Cs2CuSbBr6 [P4/mmm] by WC -> formation energy from the elements -1.3 eV per atom
Zr8C3N5 [C2/m], C2/m order with 29% unlike pairs by GGA-PBEsol -> formation energy from the elements -1.6 eV per atom